Computed values

Compound; Symmetry; Case; Method; Remark; Result
α-GaN; -; B_{i}, charge state +1, free-carrier scattering neglected, defect concentration 1 × 10²⁰ cm⁻³; HSE06 (partly with r²SCAN force constants) + T-matrix and Boltzmann transport; "the same calculation in r2SCAN missed its lab check on dopants that give free carriers; the defect's scattering is probably a little low"; "κ_L (⊥ c, 300 K) 129 W/m·K; lattice thermal conductivity along the c axis at 300 K 120 W/m·K"
4H-SiC; -; Cu_{Si}, 4H, hex. Si site, net charge -2, 1 unpaired spin, 1E+20 defects/cc, excl. free-carrier scattering, orientation avg.; r²SCAN + T-matrix and Boltzmann transport; "this method missed its lab check on dopants that give free carriers; the defect's scattering is probably a little low; leaves out scattering by the defect's spin or reorientation; rough, as its electronic state depends on the k-points; sensitive to a small gap between the defect's levels"; LTC at 300 K with the defect modelled solely by changes in interatomic force constants 183 W/m·K
zinc-blende InAs; -; Bi_{As}, neutral point defects, number density 1·10²⁰ cm⁻³; PBEsol (partly with r²SCAN force constants) + T-matrix and Boltzmann transport; "the same calculation in r2SCAN missed its lab check; the host's gap nearly or wholly closes in this functional"; "lattice thermal conductivity at 300 K with a boundary scattering length of 20 nm 2.62 W/m·K; lattice thermal conductivity at 300 K with a boundary scattering length of 100 nm 4.82 W/m·K; lattice thermal conductivity at 300 K with a boundary scattering length of 1000 nm 8.14 W/m·K"
zinc-blende GeSi; F-43m; Cd on Si's site, ordered model, charge -2, no free-carrier scattering, 1e20 defects/cm³; r²SCAN + T-matrix and Boltzmann transport; "this method missed its lab check on dopants that give free carriers; the real, disordered material conducts heat much less well"; "lattice thermal conductivity at 300 K with a boundary scattering length of 20 nm 7.46 W/m·K; lattice thermal conductivity at 300 K with a boundary scattering length of 100 nm 14.5 W/m·K; lattice thermal conductivity at 300 K with a boundary scattering length of 1000 nm 23.8 W/m·K"
monoclinic HfO2; P21/c, No. 14; F_{i}, charge state -1, free-carrier scattering neglected, defect concentration 1 × 10²⁰ cm⁻³, directionally averaged; r²SCAN + T-matrix and Boltzmann transport; "this method missed its lab check on dopants that give free carriers; the defect's scattering is probably a little low; the host's anharmonic force constants fit less well than usual"; lattice thermal conductivity at 300 K with defect scattering from force-constant changes only (defect mass neglected) 10.6 W/m·K
cubic GaSb; -; Na_{Ga}, relaxed off-site Na, interstitial–vacancy-like configuration, defect charge -2, excluding scattering by free electrons and holes; PBEsol (partly with r²SCAN force constants) + T-matrix and Boltzmann transport; "the same calculation in r2SCAN missed its lab check on dopants that give free carriers; the defect's scattering is probably a little low; from a small supercell, whose images affect the defect strongly; the host's gap nearly or wholly closes in this functional"; "lattice thermal conductivity (LTC) with 1 × 10^17 defects/cm^3 at T = 300 K 29.7 W/m·K; lattice thermal conductivity at 300 K for a defect concentration of 1 × 10¹⁸ cm⁻³ 27.8 W/m·K; lattice thermal conductivity κ_l (300 K, 1e19 defects/cm³) 20.0 W/m·K; lattice thermal conductivity at 300 K for a defect concentration of 1 × 10²⁰ cm⁻³ 9.61 W/m·K; lattice thermal conductivity (LTC) with 1 × 10^21 defects/cm^3 at T = 300 K 3.52 W/m·K"
zinc-blende InP; F-43m, No. 216; Sr_{In}, charge state -1, free-carrier scattering neglected, defect concentration 1 × 10²⁰ cm⁻³; PBEsol (partly with r²SCAN force constants) + T-matrix and Boltzmann transport; "the same calculation in r2SCAN missed its lab check on dopants that give free carriers; the defect's scattering is probably a little low"; "lattice thermal conductivity at 300 K with a boundary scattering length of 20 nm 3.39 W/m·K; lattice thermal conductivity at 300 K with a boundary scattering length of 100 nm 6.65 W/m·K; lattice thermal conductivity at 300 K with a boundary scattering length of 1000 nm 11.0 W/m·K"
α-Ga2O3; -; Cr_{Ga}, charge q = 0, 2S = 3, n_def = 1×10²⁰ cm⁻³; PBEsol (partly with r²SCAN force constants) + T-matrix and Boltzmann transport; "the same calculation in r2SCAN missed its lab check; leaves out scattering by the defect's spin or reorientation"; "κ_L (⊥ c, 300 K) 14.7 W/m·K; lattice thermal conductivity along the c axis at 300 K 15.3 W/m·K"
beta-Si3N4; -; Au_{i}, direction-averaged, defect charge +1, carrier-phonon scattering not included; PBEsol (partly with r²SCAN force constants) + T-matrix and Boltzmann transport; "the same calculation in r2SCAN missed its lab check on dopants that give free carriers; the defect's scattering is probably a little low; this method makes the pure crystal's conductivity far too high"; "lattice thermal conductivity (LTC) with 1 × 10^17 defects/cm^3 at T = 300 K 162 W/m·K; lattice thermal conductivity at 300 K for a defect concentration of 1 × 10¹⁸ cm⁻³ 159 W/m·K; lattice thermal conductivity κ_l (300 K, 1e19 defects/cm³) 142 W/m·K; lattice thermal conductivity at 300 K for a defect concentration of 1 × 10²⁰ cm⁻³ 96.4 W/m·K; lattice thermal conductivity (LTC) with 1 × 10^21 defects/cm^3 at T = 300 K 33.7 W/m·K"